Simulation summary

silicon(IV) oxide [I4/mmm] by SevenNet-l3i5 (machine-learned potential) → formation enthalpy -2.8 eV atom⁻¹; vs expt.: SiO2 (quartz α): formation enthalpy -910.9 kJ/mol
Nb3WIr4Si4 [Pm] by GGA-PBEsol → formation enthalpy -0.8 eV atom⁻¹
V2MnNi [P4/mmm] by r2SCAN meta-GGA (remark: doubtful: it includes the strain energy of another functional's geometry) → formation enthalpy 0.0 eV atom⁻¹
Co2NCl [P3m1] by AM05 → formation enthalpy -0.1 eV atom⁻¹
Hf2TiC3 [P-3m1] by PET-OMAD-S (machine-learned potential) → formation enthalpy -0.9 eV atom⁻¹
MoRu2Co [P-6m2] by GGA-PBEsol → formation enthalpy 0.1 eV atom⁻¹
lanthanum indium oxide [Imma] by GGA-PBEsol → formation enthalpy -2.6 eV atom⁻¹
ScBiFe2O6 [R3] by r²SCAN+rVV10 (remark: doubtful: it includes the strain energy of another functional's geometry) → formation enthalpy -2.0 eV atom⁻¹
zinc orthosilicate-II by GGA-PBEsol → formation enthalpy -2.1 eV atom⁻¹; vs expt.: Zn2SiO4 (willemite, R-3): formation enthalpy -1644 kJ/mol (298 K)
Pb3Sn2S5 [C2/m] by DFT-LDA (remark: doubtful: it includes the strain energy of another functional's geometry) → formation enthalpy -0.6 eV atom⁻¹
In3B5N8 [C2] by BLYP (remark: doubtful: it includes the strain energy of another functional's geometry) → formation enthalpy -0.5 eV atom⁻¹
Nb5C2N3 [Immm] by DFT-LDA (remark: doubtful: it includes the strain energy of another functional's geometry) → formation enthalpy -1.2 eV atom⁻¹
W2Mo2GeSi7 [P4mm] by PET-MAD-S 1.6 (machine-learned potential) → formation enthalpy -0.3 eV atom⁻¹
rhombohedral BiAlO3 by DFT-LDA → formation enthalpy -2.5 eV atom⁻¹
RuZrN2 [P-6m2] by GGA-PBEsol → formation enthalpy -0.3 eV atom⁻¹
Zr2TiTaSi8 [P2] by GGA-PBEsol → formation enthalpy -0.6 eV atom⁻¹
Cd3S2Te [I-4m2] by GGA-PBE → formation enthalpy -0.6 eV atom⁻¹
Sn3CdO4 [Amm2] by GGA-PBE (remark: doubtful: it includes the strain energy of another functional's geometry) → formation enthalpy -1.2 eV atom⁻¹
CdPbH3F3 [Pmmm] by SevenNet-l3i5 (machine-learned potential) → formation enthalpy -0.7 eV atom⁻¹
Sn4CdSTe4 [R3m] by GGA-PBE → formation enthalpy -0.3 eV atom⁻¹
HfTaNb4N6 [Pm] by r2SCAN meta-GGA → formation enthalpy -1.4 eV atom⁻¹
HfTaNb2Si8 [Imm2] by MACE-MPA-0 (machine-learned potential) → formation enthalpy -0.5 eV atom⁻¹
Ba2ZrHfO6 [P4/mmm] by GGA-PBE → formation enthalpy -3.3 eV atom⁻¹
Bi4SeS [P-3m1] by r²SCAN+D3(BJ) → formation enthalpy -0.2 eV atom⁻¹